transition-state theory on rev-vdW-DF2//r²SCAN+rVV10 predicts that the reaction O-Hf(NEtMe)3* + H2O → O-Hf(NEtMe)2(OH)* + HNEtMe (co-reactant's ligand exchange; following O-H* + Hf(NEtMe)4 → O-Hf(NEtMe)3* + HNEtMe; the grafted Hf is bonded to two O and one OH of the surface) on hydroxylated monoclinic ZrO2(001), with 7.5 bridging OH per nm² (1.07 nm² cell) (remark: r2SCAN+rVV10 missed its lab check on barriers; a higher saddle may lie on the way; the barrier may be largely the molecule's release from another site) has a base-10 logarithm of the per-site rate (s⁻¹, per free site) of barrier crossing from the gas at 1 Torr and 100 °C of 2.0, a base-10 logarithm of the per-site rate (s⁻¹, per free site) of barrier crossing from the gas at 1 Torr and 200 °C of 1.9, a base-10 logarithm of the per-site rate (s⁻¹, per free site) of barrier crossing from the gas at 1 Torr and 300 °C of 1.9, a base-10 logarithm of the per-site rate (s⁻¹, per free site) of barrier crossing from the gas at 1 Torr and 400 °C of 1.9, a base-10 logarithm of the rate constant (s⁻¹) at 100 °C, with the adsorbed state as the initial state of 2.7 and a base-10 logarithm of the rate constant (s⁻¹) at 200 °C, with the adsorbed state as the initial state of 4.7. DD-PBE0 on HSE06 geometries gives interstitial Ta in beta-Si3N4 (P63/m) (charge +1, spin 1, about S6 symmetry, nucleus: Ta with 6 N at 2.40 to 2.41 Å, part of the defect and with the most spin) (remark: transition-metal guests' couplings missed their lab check; the orbital term is left out, and may be large; the isotropic part lacks core polarization) an axial component b of the ¹⁸¹Ta hyperfine tensor (A∥ = A<sub>iso</sub> + 2b) of -0.54 MHz. r²SCAN-D4/SMD//B3LYP-D4 with no outer waters gives C<sub>2</sub>O<sub>4</sub>²⁻ coordination to aqueous [In(C<sub>2</sub>O<sub>4</sub>)(H<sub>2</sub>O)<sub>4</sub>]⁺ forming [In(C<sub>2</sub>O<sub>4</sub>)<sub>2</sub>(H<sub>2</sub>O)<sub>2</sub>]⁻ with loss of 2 H<sub>2</sub>O (ligand, in any protonation state: oxalate) (remark: the same calculation in ωB97M-V/SMD missed its lab check; the method's mean absolute error on like measurements is 8.8 log units) a log K for binding at 25 °C of 17.4. HSE06 on r²SCAN geometries predicts that an O atom (bonded to 3 In and 1 Zn at 2.11 to 2.19 Å) in amorphous InGaZnO_x (In/Ga/Zn molar ratio 4/1/1) (defect-free quenched configuration #3) (remark: such values missed their lab check; a learned potential made the glass) has a ¹⁷O NMR quadrupolar coupling parameter C_Q of 1.18 MHz. optB88-vdW//rev-vdW-DF2 gives H<sub>2</sub>* + O* → OH* + H* on an Si-terminated tetragonal-phase WSi<sub>2</sub>(112) slab (remark: not checked against measurements; the surface itself rearranges) an energy change of the surface reaction, each species adsorbed on its own of -0.89 eV. HSE06-D3(BJ)//r²SCAN+rVV10 predicts that the reaction AlCl2* + F* + SiCl4(g) → AlCl3* + SiFCl3(g) at a top Al atom (originally bonded to 4 F and 2 O) on AlOF in the amorphous phase (1.39 nm² cell of a rebuilt version of the surface) (remark: not checked against measurements; a state may be metastable; one site of one small amorphous model) has a reaction energy of the ligand's uptake of 0.19 eV. r2SCAN predicts that an O atom (bonded to 2 Ga and 1 Zn; 3.13 Å from the defect) at an O vacancy (charge +2; the missing O was bonded to 3 Ga; nearest metals Ga at 2.0 Å, Ga at 2.2 Å, Ga at 2.4 Å, Zn at 3.1 Å and Ga at 3.1 Å) in amorphous Ga-Zn-O with Ga:Zn = 2:1 (remark: such values missed their lab check; a learned potential made the glass) has a ¹⁷O NMR quadrupolar coupling parameter C_Q of 4.66 MHz and a η (EFG) of 0.33. r2SCAN predicts that a Zn atom (bonded to 3 O; to 4 O without the defect; 2.84 Å from the defect) at interstitial H (charge -1; as a hydroxyl; nearest metals Ga at 2.5 Å, Ga at 2.5 Å, Zn at 2.5 Å, Zn at 2.6 Å and Zn at 2.8 Å) in amorphous Ga-Zn-O with Ga:Zn = 1:1 (remark: such values missed their lab check; a learned potential made the glass; metals trap two of the electrons, and in HSE06 such forms are almost never as stable as charge +1) has a ⁶⁷Zn quadrupole coupling C_Q (eQV_zz/h) of 33.7 MHz and a η (EFG) of 0.65. DD-RSH-CAM gives an In dopant on a Ga site (In<sub>Ga</sub>) in CuAu-ordered GaAlAs<sub>2</sub> (P-4m2) (ordered alloy) an only thermodynamically stable charge state of 0.00 e. r²SCAN + SOC gives tetragonal LaCuAl<sub>3</sub> (I4mm) (after r2SCAN structural relaxation) a G/A (ballistic) across (001) of 0.329 ×10¹⁵ S/m², a G/A (ballistic) across (100) of 0.398 ×10¹⁵ S/m², a G/A (ballistic) across (110) of 0.368 ×10¹⁵ S/m², a G/A (ballistic) across (101) of 0.397 ×10¹⁵ S/m² and a G/A (ballistic) across (111) of 0.371 ×10¹⁵ S/m². HSE06+D3(BJ)//r²SCAN+rVV10 predicts that W_n (n = 2) on an α-cristobalite SiO<sub>2</sub>(101) slab carrying 4.9 surface NH<sub>2</sub> groups/nm² (lowest-energy structure found, unreacted with the surface) (remark: the same calculation in r2SCAN+rVV10 missed its lab check; may include a change of the surface itself; rests on an intact structure that is metastable against reacting with the surface; the surface is metastable, as it has a lower form) has an energy per atom to break the cluster up completely into isolated adatoms on the surface of 1.76 eV and an energy to remove one atom from the cluster as an isolated adatom of 3.51 eV. ωB97M-V//r²SCAN+rVV10 gives the reaction O-H* + MoCl5 → O-MoCl4* + HCl on amorphous HfO2 with 6.7 OH per nm² (1.19 nm² cell) (remark: r2SCAN+rVV10 missed its lab check on barriers; includes a rearrangement of the surface; one patch of a glass that a learned potential made; the saddle may be that of another motion) a ΔE‡ (from the adsorbed state) of 0.88 eV. LAK on r²SCAN geometries predicts that an O atom (bonded to 4 In at 2.11 to 2.36 Å) in non-crystalline In<sub>2</sub>O<sub>3</sub> (defect-free quenched configuration #3) (remark: such values missed their lab check; a learned potential made the glass) has a ¹⁷O NMR quadrupolar coupling parameter C_Q of -1.89 MHz. r2SCAN gives an ordered alloy with Ti on 1 of 16 Si sites in Si (Fd-3m) (neutral Si15Ti cell of symmetry F-43m, in shear on (111) along [11-2], other stresses relaxed) (remark: the structure may change to another form before the highest stress) a ΔV/V<sub>0</sub> at shear strain γ = 28% of -5.1 %. r2SCAN predicts that w-Al<sub>0.75</sub>Sc<sub>0.25</sub>N:In with In at 4.17% of cation sites (0 GPa, one Al<sub>34</sub>Sc<sub>12</sub>In<sub>2</sub>N<sub>48</sub> quasirandom supercell, spatially uniform +P to −P switching through P6_3/mmc) (remark: the same calculation in r2SCAN+rVV10 missed its lab check; real films switch at far lower fields) has a forward intrinsic coercive field (maximum-slope estimate from the switching path) of 20.7 MV/cm and a backward-switching intrinsic E<sub>c</sub>, from the steepest gradient of the energy–polarization path of 19.7 MV/cm. r²SCAN + SOC + Boltzmann transport with a constant mean free path gives hexagonal LuAuGe (P6<sub>3</sub>mc) (after r2SCAN structural relaxation) (remark: the same calculation in r2SCAN missed its lab check; the mean Hall coefficient's sign depends on the scattering that is assumed) an ordinary low-field Hall coefficient R<sub>H</sub> for B ∥ a at 295 K (negative for electrons) of -106 ×10⁻¹⁰ m³/C, an ordinary weak-field Hall coefficient at 295 K with the field along the c axis (negative for electron-like carriers) of -11.3 ×10⁻¹⁰ m³/C and an ordinary R<sub>H</sub> at 295 K (low-field limit, directional average, negative if electron-like) of -74.4 ×10⁻¹⁰ m³/C. r²SCAN-D4//ωB97X-D3(BJ) predicts that the gas-phase dissociation SnF(NH2)2 → SnF(NH2) + NH2 (remark: not checked against measurements) has a bond dissociation energy (BDE) at 0 K of 1.19 eV. DD-PBE0 gives interstitial H in amorphous In-Ga-Zn-O with an In:Ga:Zn atomic ratio of 2:1:3 (site-averaged) (remark: a learned potential made the glass; not checked against measurements) a (+1/-1) CTL below the CBM (hydridic H only at charge -1) of -0.67 eV. r2SCAN predicts that ZB Zn<sub>0.67</sub>Mg<sub>0.33</sub>O containing tin dopants on 2.08% of cation sites and compensating cation vacancies at a site fraction of 2.08% (fully relaxed Zn<sub>30</sub>Mg<sub>16</sub>SnO<sub>48</sub> supercell, one special quasi-random structure) (remark: not checked against measurements) has an a of 4.566 Å. PBEsol predicts that the band of the Hf-N stretch of N bonded to two C and Hf (mixed with the rock of CH3 bonded to N; 2 modes per cell) at the reacting site after the step O-H* + Hf(NMe2)4 → O-Hf(NMe2)3* + HNMe2 on OH/H-terminated Ge(100)-(2×1) (one of each per dimer, all OH on the same side of the dimer row) (cell area 1.3 nm²) (remark: the product may have lower forms) has a mean internuclear distance r of the bonds taking part in the stretch of 2.048 Å. transition-state theory on rev-vdW-DF2//r²SCAN+rVV10 gives the reaction O-H* + Ru(EtCp)2 → O-Ru(EtCp)* + EtCpH (Ru(EtCp)2 = bis(ethylcyclopentadienyl)ruthenium) on Cu<sub>2</sub>O(100) surface bearing 5.6 bridging OH groups per nm², representing the native oxide of copper (1.43 nm² slab cell, gas phase at 10 Pa) (remark: this method missed its lab check on sticking probabilities; with estimated vibrations) a log10(net TOF / s⁻¹) at 150 °C, without competing reactions of -16.7, a log10(net TOF / s⁻¹) at 250 °C, without competing reactions of -13.3, a log10(net TOF / s⁻¹) at 350 °C, without competing reactions of -11.1 and a log10(net TOF / s⁻¹) at 450 °C, without competing reactions of -9.5. RPBE gives aluminum incorporated on the nickel sublattice at the Σ5 (310) symmetric tilt grain boundary about [001] in CsCl-type NiAl (areal solute density 1.29 atoms/nm²) (remark: not checked against measurements) a segregation energy at the most favorable site relative to the corresponding bulk NiAl site, negative if segregating of -0.88 eV. r²SCAN+rVV10 with HSE06 band edges gives an interstitial Si atom (Si<sub>i</sub>) in α-As<sub>2</sub>Te<sub>3</sub> (C2/m) (remark: a lower state may be missing; the guest may have taken a host atom's site; a further charge may be stable; this method missed its lab check) a minimum stable charge state of 0.00 e. r²SCAN+rVV10 gives polar orthorhombic (Pca21) ZrO<sub>2</sub> with Si on 3.12% of the cation sites (fully relaxed Zr<sub>31</sub>SiO<sub>64</sub> supercell, one special quasi-random structure) (remark: not checked against measurements) a mean electronic dielectric constant of 5.01.